Calculated properties

Crystal  Space group  System  Method  Remark  V/N [Å³/atom]
ordered W0.5Mo0.5N  Cm  -  PET-MAD-S 1.6 (machine-learned potential)  -  10.1
ZnCaO2  P-4m2  +0.75% biaxial strain in the (001) plane  rigid-ion Morse (force field)  doubtful: it relaxed to a cell whose proportions differ from the given one's by over 8%  12.7
Bi2AgS3Br  P2_1/m  +1.2% uniaxial strain along [100]  PBEsol  -  23.4
Pb2SnS3  I4/mmm  +1.5% uniaxial strain along [001]  LDA  -  24.3